Calculated properties

Within r2SCAN+rVV10, the reaction O-H* + O-Sn(OMe)3* → (O)2Sn(OMe)2* + MeOH (later ligand exchange; following O-H* + Sn(OMe)4 → O-Sn(OMe)3* + MeOH; the grafted Sn is bonded to one O and one OH of the surface) on hydroxylated rutile SnO₂(110) with 4.7 terminal and 4.7 bridging OH groups per nm² (1.29 nm² surface cell) (remark: this method missed its lab check on barriers; a lower path may exist; sensitive to the slab's thickness; the starting surface has a lower form) is found to have a ΔE‡ of 0.51 eV, a reverse barrier height with respect to the products in their adsorbed state of 0.36 eV and an overall barrier height, largest energy difference between any state and a later, higher one, counting desorption of 1.06 eV. SiC (F-43m, #216) (stretched equally in all directions within (111), thickness unconstrained) was studied in DFT (r2SCAN), where its effective elastic constant of the slowest sound wave at a biaxial strain of 16% equals 60.7 GPa. The band of the O-H stretch of OH bonded to three Hf (one mode per cell) at the reacting site before the step O-H* + O-HfCl3* → (O)2HfCl2* + HCl (earlier: HfCl4 binds at O-H and loses Cl as HCl; one surface proton had also moved) on hydroxylated m-HfO₂(001) (7.6 μ-OH per nm²) (cell area 1.1 nm²) was studied in r2SCAN+rVV10, where its mean bond distance of the stretching bonds equals 0.967 angstrom and its Cartesian IFC between the bonded atoms in the bond direction equals 46.6 eV/Å². Within ωB97M-V/SMD//B3LYP-D4, the intermediate of water-driven cleavage of the Si-Ge linkage of the SiGe cluster model Si(GeH₃)(SiH₃)(OH)-GeH₃ in the aqueous phase (3 further explicit waters, in pure water, direct path with no adduct; at this point: with the bond broken and a new group on the center) is found to have a partial charge on the central Si from IAO population analysis of 1.07 e and an IAO charge q(Ge) of the leaving atom of -0.35 e. Within rev-vdW-DF2, Mg_2/GaAs(110) (clean surface) (lowest-energy geometry found, no chemical reaction with the support) (remark: the same calculation in r2SCAN+rVV10 missed its lab check) is found to have an energy gain per atom on clustering of isolated adatoms (positive if clustering is favourable) of -0.16 eV, a reaction energy for cluster(N) → cluster(N−1) + isolated adatom, all adsorbed of -0.32 eV, a formation energy per atom with respect to bulk metal of 0.24 eV and a mean adsorption energy per atom relative to free atoms (positive = exothermic) of 1.13 eV. Within ωB97M-V/SMD//B3LYP-D4, the intermediate in the aqueous cleavage of the Si-O bond of SiH3-OH by water (3 further explicit waters, in pure water, associative path; at this point: adduct) is found to have a Wiberg index of the scissile Si–O bond to the leaving group of 0.48, a partial charge on the central Si from IAO population analysis of 1.02 e and an IAO charge q(O) of the leaving atom of -0.92 e. a (100) slab in vacuum with 8 cation layers cleaved from bulk rock-salt AlN (space group Fm-3m) (2×2 in-plane cell, uptake of 2 HF per face per 32 Å²) was studied in PBEsol on r2SCAN+rVV10 geometries (remark: not checked against measurements; it may have no barrier to the lower form; only metastable), where its specific surface energy (mean of both faces, relative to the crystal and free HF at 0 K) equals 0.2 J m-2, its total energy minus the energies of bulk wurtzite (B4, P63mc) and isolated HF at 0 K equals 227.7 meV per cation and its adsorption energy per HF relative to the bare film (negative if favorable) equals -1.368 eV. Within ωB97X-D3(BJ), the protonolysis channel of the gas-phase HfCl₄ + CH₃CH(CH₃)OH reaction leading to Hf(CH₃CH(CH₃)O)Cl₃ + HCl is found to have a molar activation entropy from infinitely separated reactants along the singlet reaction path at 1 bar and 298 K of -163.6 J/(mol K) and a zero-point energy correction to the activation enthalpy from separated reactants (singlet pathway) of -9.5 kJ mol⁻¹. N on O's site next to Zn on Ga's site in beta-Ga2O3 (C2/m) (in its lowest form at each charge) was studied in DD-r2SCAN (remark: not checked against measurements), where its algebraically smallest eigenvalue of P_ij, the elastic dipole tensor, in the 0 charge state (positive if the crystal expands) equals -3.2 eV, its median of the three elastic dipole tensor eigenvalues for the defect with charge 0 (positive when the crystal tends to expand) equals 7.7 eV and its largest eigenvalue of the defect force-dipole tensor at charge 0 (positive when the defect expands the lattice) equals 13.2 eV. Si in place of C close to the boundary between the SiO₂ film and the 4H-SiC(1-100) substrate (interface 2, 5.6 Å deep in SiC (4H polytype), site with Si coordination number 4) was studied in hybrid DFT (HSE06) (remark: one site in one model), where its total spin magnetisation in charge state 0 equals 0.00 μB, its nearest-neighbor distance of the Si atom, to Si, charge state 0 equals 2.144 angstrom and its partial charge of the silicon atom from intrinsic atomic orbitals, charge state 0 equals -0.26 e. Within hybrid DFT (HSE06), Ta on Al's site in α-Al2O3 (R-3c) (charge -1, spin 3/2, about C3 symmetry, nucleus: O with 3 Al at 1.79 to 1.92 Å and 1 Ta at 2.11 Å, 2.11 Å from the atom with the most spin, mean of 3 alike) is found to have a smallest-magnitude principal value of the ¹⁷O hyperfine tensor of -0.78 MHz, a ¹⁷O principal hyperfine coupling constant (middle by magnitude) of -2.05 MHz, a largest-magnitude principal value of the ¹⁷O hyperfine tensor of 4.73 MHz and an A_iso^core(¹⁷O) of 1.71 MHz. the reaction Mo(C6H6)2* → Mo(cyclo[CCHCHCHCHCH])(C6H6)* + H* on Si-terminated tetragonal MoSi2(112) was studied in harmonic transition-state theory on optB88-vdW//rev-vdW-DF2 (remark: the same calculation in rev-vdW-DF2 missed its lab check on barriers; the barrier may be too low, as DFT didn't follow the whole path; the barrier may be far too high, as the top wasn't joined to the reactant; no saddle, as the path falls straight to the products), where its lg(k_fwd/s⁻¹) at 200 °C equals 7.2, its lg(k_fwd/s⁻¹) at 300 °C equals 8.2, its lg(k_fwd/s⁻¹) at 400 °C equals 8.8, its log10 of the reverse rate constant in s⁻¹ at 300 °C, per site at unit coverages equals -11.8 and its log10 of the reactive sticking probability at 300 °C equals -0.1. Sb₂Te₃ (R-3m, #166) (tetradymite structure, (0001)[1-100] shear, other stresses relaxed) was studied in r2SCAN+rVV10, where its bond distance r_Sb–Te (bond with the largest elongation, shear strain 0%) equals 3.005 angstrom, its bond distance r_Sb–Te (bond with the largest elongation, shear strain 1.4%) equals 3.004 angstrom, its bond distance r_Sb–Te (bond with the largest elongation, shear strain 3.5%) equals 3.007 angstrom, its bond distance r_Sb–Te (bond with the largest elongation, shear strain 4.4%) equals 3.006 angstrom, its bond distance r_Sb–Te (bond with the largest elongation, shear strain 5.2%) equals 3.007 angstrom and its bond distance r_Sb–Te (bond with the largest elongation, shear strain 6.1%) equals 3.006 angstrom. Within DFT (PBEsol), the band of the bend of OH bonded to Ga and In (the higher in wavenumber of 2 such; one mode per cell) at the reacting site before the step O-MoO2Cl* + H2O → O-MoO2(OH)* + HCl (earlier: MoO2Cl2 binds at O-H and loses Cl as HCl) on OH-terminated amorphous InGaZnO₄ (6.9 OH nm⁻²) (cell area 1.2 nm²) (remark: such values missed their lab check in r2SCAN+rVV10; one small patch, and a learned potential made the glass) is found to have a harmonic frequency of 1123 cm-1. Within HSE06 on r2SCAN geometries, an O atom (bonded to 1 In, 1 Ga and 2 Zn; 3.38 Å from the defect) at interstitial H (charge -1; as a hydroxyl; nearest metals In at 2.7 Å, Zn at 2.7 Å, Zn at 2.7 Å, Ga at 2.9 Å and Zn at 3.0 Å) in amorphous mixed oxide of indium, gallium and zinc in the atomic proportions 2:1:2 (remark: such values missed their lab check; a learned potential made the glass; metals trap two of the electrons, and in HSE06 such forms are almost never as stable as charge +1; includes a lasting rearrangement of the glass) is found to have a C_Q (e²qQ/h) of ¹⁷O of -3.89 MHz. Within CCSD(T)//ωB97X-D3(BJ), the ligand redistribution IrH₃F₃(g) + AlH₃(g) → IrH₄F₂(g) + AlH₂F(g) (remark: not checked against measurements; the saddle lies below the separated products; a species has a lower, rearranged form; strong spin-orbit coupling is left out; a species is a high-lying quartet, not what would really form; its basis overbinds saddles with such heavy atoms, so the barrier is probably too low) is found to have a ΔH_act at 298 K (quartet PES, separated reactants as zero) of -263.5 kJ mol⁻¹. Intact adsorbed AsH3 on surface-hydroxylated m-ZrO₂(-111) (4.5 OH_br/nm²) (adsorbed at an areal density of 0.75/nm²) was studied in r2SCAN on r2SCAN+rVV10 geometries, where its ΔE_vac (adsorbate-covered minus adsorbate-free surface) equals -0.20 eV. The reaction O-H* + SiH3(NiPr2) → O-SiH3* + HNiPr2 (first ligand exchange) on GaN(0001) with a 3:1 OH:H₂O termination of the top-layer Ga atoms (1.05 nm² surface cell) was studied in r2SCAN+rVV10 (remark: not checked against measurements; the polar slab has an unscreened field), where its precursor-state adsorption energy before reaction (negative = bound) equals -0.57 eV and its reaction energy at the most stable site found, from separated reactants to separated products equals -0.75 eV. Within LAK on r2SCAN geometries, an In atom (bonded to 6 O; 3.44 Å from the defect) at an O vacancy holding one H (charge +1; as H on metal; the missing O was bonded to 3 In and 1 Zn; nearest metals In at 2.1 Å, In at 2.2 Å, In at 2.6 Å, Zn at 3.3 Å and In at 3.4 Å) in amorphous indium zinc oxide with an atomic In:Zn ratio of 5:1 (remark: such values missed their lab check, which had only other elements; a learned potential made the glass) is found to have a nuclear quadrupole interaction constant C_Q(¹¹⁵In) of 268 MHz. Al(C2H5)2(hfac) adsorbed on Al/Cu-terminated η2-CuAl(001) (axes b < c < a) (hfac: hexafluoroacetylacetonate) was studied in rev-vdW-DF2, where its shortest adsorbate-to-substrate O–Al bond distance equals 1.91 angstrom, its shortest adsorbate-to-substrate C–Al bond distance equals 2.21 angstrom, its longest Al–C bond in the adsorbed species equals 2.00 angstrom, its maximum C-C bond length within the adsorbate equals 1.54 angstrom, its longest Al–O bond in the adsorbed species equals 1.92 angstrom and its longest O–C bond in the adsorbed species equals 1.47 angstrom. One impact of a neutral 50 eV Ar atom on Si(100)-(2×1), with one F on each dimer atom (incident along the normal, aimed at a point 0.1 Å from the middle of the widest gap between the top atoms, on a line that passes 1.89 Å from Si 1.2 Å below the top and 0.15 Å from Si 2.5 Å below the top, slab at 0 K, at the moment of the greatest force on the projectile) was studied in r2SCAN+rVV10 on r2SCAN geometries (remark: not checked against measurements; one trajectory, not a mean), where its relative potential energy (reference: substrate at rest, projectile far from the surface) equals 24.05 eV. The band of the up-and-down vibration of H bonded to three Mo (mixed with the in-plane vibration of H bonded to three Mo; one mode per cell) at the reacting site before the step Cl* + H* → HCl (earlier: HCl dissociates at a bond to H) on bare Mo(110) (1.1 nm² cell) was studied in DFT (PBEsol) (remark: not checked against measurements), where its I_IR per cell (E ⊥ surface) equals 0.3 km/mol. An O atom (bonded to 3 In and 1 Zn; 2.86 Å from the defect) at an O vacancy with one H 2.9 Å away (charge -1; as H on metal; the missing O was bonded to 2 In, 1 Ga and 1 Zn; the metals nearest to the vacant site are Ga at 1.6 Å, In at 1.9 Å, Zn at 2.3 Å, In at 2.3 Å and Zn at 3.0 Å) in amorphous mixed oxide of indium, gallium and zinc in the atomic proportions 2:1:1 was studied in HSE06 on r2SCAN geometries (remark: such values missed their lab check; a learned potential made the glass; it may ionize in a larger cell; metals trap two of the electrons, and in HSE06 such forms are almost never as stable as charge +1), where its C_Q (e²qQ/h) of ¹⁷O equals -2.99 MHz. the reaction Al(N(CH3)2)(CH3)2* → Al(N(CH3)2)(CH3)* + CH3* on Al-terminated D023-ZrAl3(110) was studied in optB88-vdW//rev-vdW-DF2 (remark: the same calculation in rev-vdW-DF2 missed its lab check; no saddle, as the path falls straight to the products; the top lies below the separated reactants or products), where its barrier along the proposed path, relative to the adsorbed reactant equals -0.05 eV and its peak energy of the proposed reaction pathway with respect to the gaseous reactant equals -2.02 eV. Interstitial S diffusion in rhombohedral LaAlO₃ (R-3c, #167) (path: the lowest for long-range travel along one line, charge +2) was studied in DFT (PBEsol) (remark: rough, as the host's stress is far from linear; a rival form or path lies close; an unconfirmed saddle; not checked against measurements), where its ΔP_min, lowest principal value of the transition-state elastic dipole tensor less the orientational average of the ground-state one (P > 0 for expansion) equals -1.7 eV, its intermediate principal value of the saddle-point elastic dipole tensor relative to the orientation-averaged ground state (positive = expansive) equals 6.2 eV and its largest principal value of the saddle-point elastic dipole tensor relative to the orientationally averaged ground-state dipole tensor (positive for lattice expansion) equals 11.0 eV. Within harmonic transition-state theory on RPBE//rev-vdW-DF2, SiHCl₃* → SiCl₃* + H* on Cl-precovered, Si-terminated Mo₃Si(110) (8.9 Cl/nm²) (surface cell area 1.35 nm²) (remark: the layer rearranges into a higher form than its reference, and a lower one may exist; DFT didn't follow the whole path; may be too fast, as any rise to the separated fragments isn't counted) is found to have a log₁₀ of the reaction probability per gas-surface collision at 300 °C, without blocking by the layer of -43.6. V_O near the interface of nitrided SiO₂ on Si(110) (z = 3.4 Å into a-SiO₂ (z = 0 at interface 1), bonding neighbors: 2 Si) was studied in hybrid DFT (HSE06) (remark: one site in one model; one charge is only metastable; this method missed its lab check; includes rebonding), where its ΔQ (+2/0) equals 12.6 amu^½ Å. Within RPBE, silver at the coherent interface between Ir(111) and Ru(0001) (areal solute density 1/0.77 nm⁻², commensurate 1:1 surface cells, θ = 0°, ε(Ru) = 0.5%, 0.5%) (remark: the same calculation in r2SCAN missed its lab check; an idealized interface, with no sites tried inside the Ru; the conductor would break within itself first) is found to have an effect of solute on work of separation, per solute atom, Rice-Wang (positive = cohesion-enhancing, negative = embrittling), Ir-side fracture surface carrying the solute of -1.54 eV. The complex formed by a Ge dopant on a Si site and the K interstitial in α-quartz SiO₂ (0 charge state, S = 1/2, symmetry close to C1) was studied in PBEsol on HSE06 geometries (remark: this charge is never the stable one), where its spin population summed over all Ge atoms equals 0.46 electrons, its spin population summed over all K atoms equals 0.00 electrons, its spin population summed over all O atoms equals 0.51 electrons and its spin population summed over all Si atoms equals 0.02 electrons. gaseous Ir(Me-amd)2 (name: bis(N,N'-dimethylacetamidinato)iridium) was studied in G0W0@ωB97X-D3(BJ)//ωB97X-D3(BJ) (remark: not checked against measurements), where its binding energy of occupied level 1 counted down from the HOMO, degenerate levels counted once equals 6.0 eV, its binding energy of occupied level 2 counted down from the HOMO, degenerate levels counted once equals 6.2 eV, its binding energy of occupied level 3 counted down from the HOMO, degenerate levels counted once equals 6.3 eV, its binding energy of occupied level 4 counted down from the HOMO, degenerate levels counted once equals 6.4 eV, its binding energy of occupied level 5 counted down from the HOMO, degenerate levels counted once equals 6.8 eV and its binding energy of occupied level 6 counted down from the HOMO, degenerate levels counted once equals 7.1 eV. Within DFT (r2SCAN), an O atom (bonded to 1 In and 3 Zn; 2.78 Å from the defect) at interstitial H (charge +1; as a hydroxyl; nearest metals Zn at 2.4 Å, Zn at 2.5 Å, Zn at 2.5 Å, In at 2.6 Å and In at 2.7 Å) in amorphous mixed oxide of indium, gallium and zinc in the atomic proportions 5:1:3 (remark: such values missed their lab check; a learned potential made the glass; the structure isn't a minimum in HSE06; includes a lasting rearrangement of the glass) is found to have a C_Q (e²qQ/h) of ¹⁷O of -2.05 MHz and an EFG asymmetry parameter η of 0.47. Within harmonic transition-state theory on optB88-vdW//rev-vdW-DF2, the reaction Ru(tmm)(CO)3* → Ru(tmm)(CO)2* + CO* on Ru(0001) precovered with 7.5 CO per nm² (1.59 nm² cell, tmm: trimethylenemethane) (remark: the same calculation in rev-vdW-DF2 missed its lab check on clean surfaces' barriers; an earlier saddle may be higher; may be too fast, as any rise to the separated fragments isn't counted) is found to have a lg(k_fwd/s⁻¹) at 200 °C of 12.2, a lg(k_fwd/s⁻¹) at 300 °C of 12.4, a lg(k_fwd/s⁻¹) at 400 °C of 12.5 and a log₁₀ of the reaction probability per gas-surface collision at 300 °C, without blocking by the layer of 0.0.